HfNb$_4$ [C2/m, monoclinic], on the lattice of TiNb4 by PET-OMAD-S (machine-learned potential) → Voigt–Reuss–Hill shear modulus 23.79 GPa, VRH Young's modulus 67.98 GPa, Poisson's ratio from the Hill-averaged bulk and shear moduli 0.429, polycrystalline longitudinal sound velocity 4.250 km/s, transverse sound velocity v$_t$ of the polycrystalline aggregate 1.500 km/s, elastic Debye temperature θ$_D$ 196.3 K
LaAu$_2$GeSb [P4/nmm, tetragonal] by vdW-DF3-opt1 → E$_{form}$ -0.58 eV per atom
Ti$_5$Rh$_3$ [Im$\bar{3}$m, cubic] by PET-OMat-S (machine-learned potential) → volume 15.2 Å³ per atom
BaY$_2$N$_2$ [I4/mmm, tetragonal] by DFT (LDA) → E$_{form}$ -1.53 eV per atom
HfZr$_2$S$_3$Te$_3$ [Cm, monoclinic] by rev-vdW-DF2 → E$_{form}$ -1.28 eV per atom
Cd$_2$HgSe$_2$Te [P3m1, trigonal] by DFT-HSE06 → calculated E$_g$ (direct) 0.423 eV, harmonic average of the effective mass of holes over crystal directions 0.144 m_0, 50th-percentile optical transition energy 4.331 eV
PtCo$_2$CuAl$_4$ [R$\bar{3}$m, rhombohedral] by DFT-PBEsol → E$_{form}$ -0.60 eV per atom
C$_4$H$_4$S$_2$ [P2$_1$, monoclinic] by rVV10 → volume 13.8 Å³ per atom
SrPdCuZn [R3m, rhombohedral] by DFT-PBEsol → frequency of the lowest Γ-point optical mode (negative values denote imaginary frequencies) 70.49 cm^-1
CaAg [Pm-3m] by rSCAN → calculated electronic band gap 0.00 eV
A15 Cr$_3$Pt [Pm$\bar{3}$n, cubic], at 2.5 GPa by MN15-L → calculated electronic band gap 0.00 eV
Ni$_8$Al [I4/mmm, tetragonal] by DFT-PBEsol → total magnetic moment per atom 0.31 μ_B/atom
Cr$_5$Cu [P4/mmm, tetragonal] by DFT-r2SCAN → calculated density 7.822 g/cc, mean nearest-neighbour (NN) spacing 2.434 Å, a-axis length 2.855 Å, c-axis lattice parameter 8.428 Å, mean distance between the chromium site and the 14 closest atoms 2.618 Å
Tl4CdHgSi2S8 [P-42m] by SOGGA11-X → photon energy at which the absorption coefficient reaches 10 μm⁻¹ 4.141 eV, optical reflectance for 589 nm light 17.73 %, n at 589 nm 2.455, n at 193 nm 2.931, imaginary part of the refractive index at 193 nm 1.593
Hf2TiSiO8 [P2/m], at 9 GPa by MS-B86bl → harmonic average of the effective mass of holes over crystal directions 1.835 m_0
distrontium stannate [P2$_1$/c, monoclinic], +0.8% uniaxial strain along [010] by DFT-r2SCAN → volume 16.6 Å³ per atom